First-principles data

At the PBEsol level, the (11-20) surface of AlGaAs2 (P3m1) (4.0 Å film) shows a surface energy γ of 0.60 J/m².